DFT results

monoclinic AuAg$_7$InGa (No. 6)
functional: GGA-PBEsol
average distance from the Ga site to its 12 nearest neighbors: 2.903 Å